Compound  Symmetry  Functional  Total magnetic moment per atom [μB/atom]
Y2CoMnO6  P21/c  DFT-r2SCAN  0.00